DFT results

Crystal & Symmetry & Case & Method & Result \\
\hline
S4 Se2 Sn3 & - & isolated sheet, +1.5% biaxial strain in its plane & DFT (r2SCAN) & electron affinity 5.26 eV \\
Pd1 Rh1 Ti6 & Pm$\bar{3}$ & - & OFR2 & E$_{form}$ -0.37 eV per atom \\
Fe4 Li1 P4 U1 & Cmmm & - & DFT (PBEsol) & atomic volume 12.7 Å^3/atom \\
As3 Ga4 Sb1 & P$\bar{4}$m2 & on the lattice of In4As3Sb & GFN1-xTB (tight binding) & C$_{44}$ 22.70 GPa; VRH Poisson's ratio 0.179; longitudinal sound velocity v$_{l}$ (polycrystalline) 3.391 km s⁻¹; polycrystalline transverse sound velocity 2.120 km s⁻¹; elastic Debye temperature θ$_{D}$ 224.4 K \\